Task: estimate the r2SCAN + spin-orbit coupling result for Nb3S5 (P1) (remark: The undoped crystal's own electrons and holes change the coefficient by 10 μV/K or more up to 10²⁰ per cm³ at 300 K, up to 10²⁰ at 600 K and up to 10²¹ at 900 K, and the second set's often at heavier doping and lower temperature too. Those values hang on the overlap, and on giving electrons and holes the same relaxation time. r2SCAN can close a real gap. HSE06 gives these bands no gap).
Answer: intrinsic electron or hole concentration at 300 K 4.8e+19 per cm³, intrinsic electron or hole concentration at 600 K 1.3e+20 per cm³ and intrinsic electron or hole concentration at 900 K 2.6e+20 per cm³

Q: What does r2SCAN + spin-orbit coupling give for CdS (R3m)?
A: The intrinsic electron or hole concentration at 900 K is 1.9e+15 per cm³.

Q: What does r2SCAN + spin-orbit coupling give for HfRh3B (Pm-3m) (remark: The undoped crystal's own electrons and holes change the coefficient by 10 μV/K or more up to 10²⁰ per cm³ at 300 K, up to 10²¹ at 600 K and up to 10²¹ at 900 K, and the second set's often at heavier doping and lower temperature too. Those values, of which some even have their sign reversed, hang on the gap, and on giving electrons and holes the same relaxation time. r2SCAN usually makes a gap too narrow. HSE06 gives these bands a gap of 0.11 eV)?
A: The intrinsic electron or hole concentration at 300 K is 1.6e+19 per cm³, the intrinsic electron or hole concentration at 600 K is 5.8e+19 per cm³ and the intrinsic electron or hole concentration at 900 K is 1.3e+20 per cm³.

Q: What does HSE06 + spin-orbit coupling give for Ba₄Hf₃S₁₀ (I4/mmm)?
A: The intrinsic electron or hole concentration at 900 K is 2e+16 per cm³.